Computed values

Formula	Case	Theory	Remark	IR intensity per cell with the field normal to the surface [km/mol]
hydroxylated α-cristobalite SiO$_{2}$(101) (single silanols, 4.9 OH/nm²)	band of the rock of CH3 bonded to Si (mixed with the antisymmetric Si-C stretch of CH3 bonded to Si; the 2nd highest in wavenumber of 3 such; 2 modes per cell) at the reacting site before the step O-SiMe3* + AlCl3 → O-AlCl2* + SiMe3Cl (earlier: SiMe3(NMe2) binds at O-H and loses NMe2 as HNMe2), in-plane cell area of 1.6 nm²	r2SCAN+rVV10	not checked against measurements	0.4